Simulation summary

DFT (PBEsol) predicts that the (010) surface of Zr2Ti3Ge4 (P21/c) (10.3 Å film) has an E_surf of 2.31 J/m2. DFT-LDA gives the (010) face of Cu₂GeS₂Se (Imm2) (22.4-Å-thick slab) (remark: doubtful: it includes the strain energy of another functional's geometry) an E_surf of 0.64 J/m2. BEEF-vdW predicts that the (100) face of CaAuInGa (C2/m) (10.4-Å-thick slab) (remark: doubtful: it includes the strain energy of another functional's geometry) has an E_surf of 0.69 J/m2. r2SCAN+D3(BJ)-ATM gives the (001) surface of ScPdIn2 (Cmcm) (10.9 Å film) (remark: doubtful: it includes the strain energy of another functional's geometry) an E_surf of 1.51 J/m2.